Calculated properties

- Ru$_4$Ba$_{11}$KH$_{24}$O$_3$F (#6): r²SCAN with the gap of HSE06, with independent particles imaginary part of the film's refractive index at 193 nm 1.24, film refractive index at 193 nm 2.20
- In$_6$ZnHg$_2$P$_5$S$_4$ (#119): r²SCAN+rVV10, with independent particles imaginary part of the film's refractive index at 193 nm 2.16, film refractive index at 193 nm 1.68, film thickness required to reach an optical density of 3 at 193 nm 50 nm
- MnCo (Pm-3m): r²SCAN, with independent particles imaginary part of the film's refractive index at 193 nm 2.06, film refractive index at 193 nm 0.90
- Fe$_2$WB$_2$ (#127): r²SCAN, with independent particles imaginary part of the film's refractive index at 193 nm 2.13, film refractive index at 193 nm 2.03, film thickness required to reach an optical density of 3 at 193 nm 49 nm
- Mg3Se4 (P-3m1): r²SCAN+rVV10 with the gap of HSE06, with independent particles imaginary part of the film's refractive index at 193 nm 1.66, film refractive index at 193 nm 2.88
- PdMgF$_6$ (#149): r²SCAN with the gap of HSE06, with independent particles imaginary part of the film's refractive index at 193 nm 0.57, film refractive index at 193 nm 2.32
- PdFeP (#129): r²SCAN, with independent particles imaginary part of the film's refractive index at 193 nm 1.60, film refractive index at 193 nm 1.88
- NbTa$_4$Ti$_3$Gd$_4$Ca$_3$NaO$_{28}$ (#1): r²SCAN with the gap of HSE06, with independent particles imaginary part of the film's refractive index at 193 nm 0.71, film refractive index at 193 nm 2.45
- BaMgTe$_2$O$_6$ (#205): r²SCAN with the gap of HSE06, with independent particles imaginary part of the film's refractive index at 193 nm 0.91, film refractive index at 193 nm 1.69
- SnIn$_3$ZnN$_5$ (#4): r²SCAN+rVV10 with the gap of HSE06, with independent particles imaginary part of the film's refractive index at 193 nm 1.19, film refractive index at 193 nm 2.21
- CaAgI3 (R-3): r²SCAN with the gap of HSE06, with independent particles imaginary part of the film's refractive index at 193 nm 1.10, film refractive index at 193 nm 2.16
- TaLuSr$_2$N$_4$ (#13): r²SCAN with the gap of HSE06, with independent particles imaginary part of the film's refractive index at 193 nm 1.14, film refractive index at 193 nm 2.33
- ilmenite nickel titanium trioxide (#148): r²SCAN+U with the gap of HSE06, with independent particles imaginary part of the film's refractive index at 193 nm 0.98, film refractive index at 193 nm 2.40
- BiBaO$_2$I (#141): r²SCAN with the gap of HSE06, with independent particles imaginary part of the film's refractive index at 193 nm 1.43, film refractive index at 193 nm 2.69
- AlGaZnS$_4$ (#82): r²SCAN with the gap of HSE06, with independent particles imaginary part of the film's refractive index at 193 nm 1.42, film refractive index at 193 nm 3.07
- GaGeNbO$_6$ (#113): r²SCAN with the gap of HSE06, with independent particles imaginary part of the film's refractive index at 193 nm 1.24, film refractive index at 193 nm 2.16
- Zn$_4$Ca$_2$NaN$_4$F (#11): r²SCAN with the gap of HSE06, with independent particles imaginary part of the film's refractive index at 193 nm 1.35, film refractive index at 193 nm 2.22
- spinel Sn3N4 (Fd-3m): r²SCAN with the gap of HSE06, with independent particles imaginary part of the film's refractive index at 193 nm 0.96, film refractive index at 193 nm 2.88